Calculated properties

1. orthorhombic HfO<sub>2</sub> (Pca2<sub>1</sub>), point defect Sc<sub>Hf</sub>, charge +1, spin 1, about C1 symmetry, nucleus: Sc with 7 O at 2.08 to 2.28 Å, part of the defect, 2.15 Å from the atom with the most spin: HSE06 (remark: a lower, rearranged state exists; the electron may be partly the host's own) local spin population from Voronoi analysis -0.018 electrons, PAW-sphere s spin population of the atom -0.002 electrons, N<sub>p</sub>↑ − N<sub>p</sub>↓ in the atom's PAW sphere -0.004 electrons, d-projected spin magnetization within the atom's PAW sphere -0.019 electrons
2. inward diffusion of O at the Ir(111) surface, the most weakly bound atom of an adsorbed layer of 5.2 O atoms/nm² (3 per cell), with the others left on the surface, from its most stable site up to 2.15 Å deep to that 2.15 to 4.3 Å deep: r²SCAN+rVV10 on rescaled rev-vdW-DF2 geometries (remark: not checked against measurements; not the effective barrier, as the route passes a lower minimum that would trap the atom) energy of the saddle point relative to the starting site, without zero-point energy 3.07 eV
3. the aqueous reaction CH3C(O)OOH + SiF(OH)2(CH3) → CH3COOH + SiF(OH)2(OCH3), undissociated molecules at 1 mol/L in pure water, no explicit solvent: DLPNO-CCSD(T)/CBS//B3LYP-D4 plus ωB97M-V/SMD solvation (remark: checked against only a few measurements) reaction Gibbs energy Δ<sub>r</sub>G at 25 °C -332.1 kJ/mol
4. monoclinic ZrO<sub>2</sub>, Al<sub>Zr</sub>-La<sub>Zr</sub> associate, charge -1, spin 1/2, about C1 symmetry, nucleus: Zr with 7 O at 2.03 to 2.36 Å, 2.15 Å from the atom with the most spin: HSE06 (remark: this charge is never the stable one; the isotropic part lacks core polarization) anisotropic component (A∥ − A<sub>iso</sub>)/2 of the ⁹¹Zr hyperfine tensor -0.65 MHz
5. B1 PbS, point defect Sb<sub>Pb</sub>, at the chemical-potential limit giving the lowest formation energy, Δμ(Sb) = 0 eV, Δμ(Pb) = -0.76 eV (elemental references): r²SCAN+rVV10 with HSE06 band edges + a hydrogenic model with r²SCAN's band mass (remark: not checked against measurements) E<sub>form</sub> at the VBM (q = 0) 0.75 eV
6. bare Mo(110), band of the C-C stretch of CH3 bonded to C (mixed with the rock of CH3 bonded to C; the 2nd highest in wavenumber of 3 such; one mode per cell) at the reacting site after the step SiH3(NiPr2) → SiH3* + NiPr2*, 1.1 nm² cell: PBEsol (remark: not checked against measurements; the product may have lower forms) IR intensity per cell with the field normal to the surface 0.0 km/mol
7. CH<sub>3</sub>N(CH<sub>3</sub>)CH<sub>2</sub>CH<sub>2</sub>NCH<sub>2</sub>* → CH<sub>3</sub>N(CH<sub>3</sub>)CH<sub>2</sub>CH<sub>2</sub>NCH* + H* on the Al-terminated Ni<sub>2</sub>Al<sub>3</sub>(10-11) surface: r²SCAN+rVV10//rev-vdW-DF2 (remark: the same calculation in rev-vdW-DF2 missed its lab check) E<sub>a</sub> from the adsorbed reactant 0.77 eV, transition-state energy relative to the gas-phase reactant -2.57 eV
8. the gas-phase ion-pair formation e⁻ + SiH2(NMe2) → SiH2⁻ + NMe2⁺ (rearranged) + e⁻: B2GP-PLYP-D3(BJ)//ωB97X-D3(BJ) (remark: not checked against measurements) thermochemical threshold at 0 K 7.77 eV
9. bare Pd(111), Cl atom (in Cl3Si; bonded to Si; one of 2 alike) of reacted SiCl4 (split into Cl3Si (on Pd) and Cl (on Pd)), coverage 0.95 per nm²: PBEsol ΔSCF on r²SCAN+rVV10 geometries (remark: not checked against measurements; other products may be lower) BE(Cl 2p3/2) + Φ(adsorbate-free surface) − BE(Cl 2p3/2, Cl bonded to Si in SiCl<sub>4</sub> gas) -3.01 eV
10. aqueous oxidation of the Si-H bond of SiH<sub>2</sub>(NH<sub>2</sub>)-H (a cluster model of hydrogen-rich nitride or polysilazane) by HO<sub>2</sub>⁻, microsolvated by 3 additional H2O, c(etchant) = 1 mol/L, oxidation in multiple steps: LC-ωPBE-D3(BJ)/SMD//B3LYP-D4 (remark: this method missed its lab check; probably overstates the barrier, as another protonated group would leave first) Gibbs free energy of activation ΔG‡ at 25 °C for the greatest climb from the reactants or any previously reached minimum 96.2 kJ/mol, log10 of the per-bond transition state theory rate in s⁻¹ at 25 °C in 1 M etchant -4.1
11. polar orthorhombic (Pca21) HfO2 with Al on 3.12% of the cation sites, Y on 3.12% of the cation sites and compensating vacancies on 1.56% of the O sites, stress-free, one quasi-random Hf30AlYO63 cell: LDA (remark: not checked against measurements) lattice parameter a 5.185 Å, unit-cell dimension along the b axis 4.986 Å, c-axis lattice parameter 5.015 Å
12. Si vacancy near the SiO<sub>2</sub>/Si(001) interface (model 3), 2.1 Å into the Si from interface 1, at a site bonded to 4 Si: r²SCAN (remark: one site in one model; the defect moves or rebonds away from this site; includes a wider rearrangement of the stack; its rebonding leaves an atom further out short of a bond; the same calculation in HSE06 missed its lab check) effective U for charge state +1 0.39 eV, effective U for charge state 0 0.27 eV, effective U for charge state -1 0.74 eV